r2SCAN with spin–orbit coupling gives CsMnInBr4 (P21/m) a μ_orb of Mn (spins ∥ [1 0 0.31]) of 0.016 μ_B and a Mn orbital magnetic moment (spin quantization axis along b) of 0.014 μ_B.

HSE06 with spin–orbit coupling gives holes in HfSiSe (P4/nmm) a S (900 K, doping 1e+18 cm⁻³) of -2 μV K⁻¹ and a S (900 K, doping 1e+19 cm⁻³) of -2 μV K⁻¹.

r2SCAN with spin–orbit coupling gives TiTaCrRu (P4mm) an orbital contribution to the Cr magnetic moment with spins oriented along the a axis of -0.015 μ_B.

DFT-r2SCAN gives Ca5Ge2Sb (I4/mcm) an energy above the convex hull of 0.0 meV atom⁻¹, a cohesion energy of 3.50 eV atom⁻¹, a theoretical density of 3.45 g cm⁻³ and a formation energy with SOC of -0.913 eV atom⁻¹.

DFT-r2SCAN gives the 193Ir Mössbauer spectrum of BaTiIr (P4/nmm) an Ir quadrupole splitting of 0.32 mm/s, a V_zz at the Ir nucleus of 2.09 ×10²¹ V/m² and an iridium electric field gradient (EFG) asymmetry parameter of 0.00.

DFT-r2SCAN gives Sc2Fe (C2/m) a mean spins by Hirshfeld partitioning (Fe) of 2.02 μB.

r2SCAN+rVV10 gives Au-197 Moessbauer spectrometry of C18H12AuS12 (P-1) an Au quadrupole splitting of 2.18 mm/s, a V_zz at the Au nucleus of 19.1 ×10²¹ V/m² and a gold electric field gradient (EFG) asymmetry parameter of 0.69.

DFT-r2SCAN predicts that Hf2Mn (P-3m1) has an AFM ordering temperature (T_N) of 638 K, a T_ord (mean field) of 726 K, a Curie–Weiss temperature of 111 K, a bandwidth of spin-wave excitations of 229 meV and a maximum spin wave speed c_max of 63 km/s.

DFT-r2SCAN predicts that TlTi2(PO4)3 (R-3c) (at 300 K) has a c-axis lattice thermal conductivity of a single 100 nm grain of 2.4 W/m·K.

DFT-r2SCAN predicts that KPt2Pb2 (C2/m) has a V_zz at the Pt nucleus of 14.5 ×10²¹ V/m² and a platinum electric field gradient (EFG) asymmetry parameter of 0.66.

DFT-r2SCAN gives Cu3Ta7O19 (P63/m) a hole polaron coupling constant (Froehlich alpha) of 3.67, an E_bind of the hole polaron of 259 meV and a hole-polaron mass m_pol of 9.8 mₑ.

r2SCAN+rVV10 predicts that 1L PtSe2/Pd(110) has a vacuum level change (sheet-covered minus bare surface) of 0.168 eV.

DFT-r2SCAN predicts that the 193Ir Mössbauer spectrum of BaRhIrB2 (I-4m2) has an Ir quadrupole splitting of 5.04 mm/s, a V_zz at the Ir nucleus of 32.7 ×10²¹ V/m² and an iridium electric field gradient (EFG) asymmetry parameter of 0.00.

r2SCAN+rVV10 shifted to the HSE06 gap predicts that C22H32Cl2Cu2N6O10 (P-1) has a direct absorption edge (α = 10 μm⁻¹) of 4.15 eV.

r2SCAN with spin–orbit coupling predicts that MnCu4Zn (P4/mmm) has a μ_orb of Mn (spins ∥ c) of 0.013 μ_B and an orbital contribution to the Mn magnetic moment with spins oriented along the a axis of 0.009 μ_B.

DFT-r2SCAN predicts that AgZnGaS3 (Cm) has an RMS atomic displacement (Ag, a axis, 298 K) of 0.147 angstrom, an rms vibrational amplitude of Ag in the b direction at 298 K of 0.180 angstrom, a u_rms of Ag along c at 298 K of 0.139 angstrom, an RMS atomic displacement (Zn, a axis, 298 K) of 0.119 angstrom, an rms vibrational amplitude of Zn in the b direction at 298 K of 0.112 angstrom and a u_rms of Zn along c at 298 K of 0.117 angstrom.

r2SCAN+rVV10 predicts that 1L phosphorene/AuAl2(111) (remark: the sheet didn't stay whole) has a vacuum level change (sheet-covered minus bare surface) of 0.199 eV.

r2SCAN with HSE06 band edges gives N-site S (S_N) in Sr2PO3N (Pnma) (growth conditions giving the lowest defect formation energy) a defect formation energy at the valence band maximum (q = +1) of -0.17 eV.

r2SCAN+rVV10 gives YBiSe3 (R3m) an rms vibrational amplitude of yttrium along a single axis at T = 298 K of 0.093 angstrom, an rms vibrational amplitude of bismuth along a single axis at T = 298 K of 0.109 angstrom and an rms vibrational amplitude of selenium along a single axis at T = 298 K of 0.099 angstrom.

r2SCAN with spin–orbit coupling gives TiV2Cr2 (Cmcm) a magnetocrystalline anisotropy K of 0.040 MJ/m³ and an E_MCA of 0.0043 meV per magnetic atom.

DFT-r2SCAN gives Ga2Al2As2O9 (Pbam) (at 600 K) a c-axis lattice thermal conductivity of a single 100 nm grain of 3.6 W/m·K.

r2SCAN with HSE06 band edges gives Y-site Hf (Hf_Y) in YF3 (P63/m) (growth conditions giving the lowest defect formation energy) a ΔH_f (E_F = E_VBM + E_g/2) of -1.30 eV.

r2SCAN with spin–orbit coupling gives CoPd5Se (P4/mmm) a magnetocrystalline anisotropy K of 0.073 MJ/m³ and an E_MCA of 0.050 meV per magnetic atom.

DFT-r2SCAN predicts that CsMn(CN)3 (Fm-3m) (temp. 300 K) has a 100 × τ_4ph⁻¹/τ_total⁻¹ for heat-carrying modes of 22 and a percentage contribution of tunneling to thermal conductivity of 9.

r2SCAN with HSE06 band edges gives a Si-on-Mg antisite defect (Si_Mg) in MgSiO3 (Pbca) (Wyckoff 8c, x = 0.14, y = 0.12, z = 0.15, in the chemical potential limit that most favors the defect) (remark: further charges may be stable) a defect formation energy at the valence band maximum (q = +1) of -0.68 eV.

r2SCAN+rVV10 shifted to the HSE06 gap predicts that Ba3As4O (P21/c) has a direct absorption edge (α = 10 μm⁻¹) of 1.92 eV.

DFT-r2SCAN predicts that Sc2Ru3Ir (P63/mmc) has a V_zz at the Ru nucleus of 1.63 ×10²¹ V/m² and a ruthenium electric field gradient (EFG) asymmetry parameter of 0.36.

DFT-HSE06 gives Na3Cd3OsO8 (R-3m) a theoretical band gap of 0.71 eV.

DFT-r2SCAN predicts that Ti3Ir2Au3 (P-62m) has a V_zz at the Ir nucleus of 3.91 ×10²¹ V/m² and an iridium electric field gradient (EFG) asymmetry parameter of 0.00.

DFT-r2SCAN predicts that Zn2SnGeN4 (I-4) has a hole-polaron mass m_pol of 1.4 mₑ.

DFT-r2SCAN predicts that SrPdPtSn2 (I-4m2) has a V_zz at the Pt nucleus of 2.14 ×10²¹ V/m² and a platinum electric field gradient (EFG) asymmetry parameter of 0.00.

r2SCAN+rVV10 predicts that Cs12PaO7 (R-3) has an energy above the convex hull of 10 meV atom⁻¹, a cohesion energy of 3.44 eV atom⁻¹, a density of states at the Fermi level of 0.17 per eV per atom, a bare linear specific-heat coefficient γ_b of 8.2 mJ/(mol K²), a theoretical density of 3.60 g cm⁻³ and a formation energy with SOC of -1.636 eV atom⁻¹.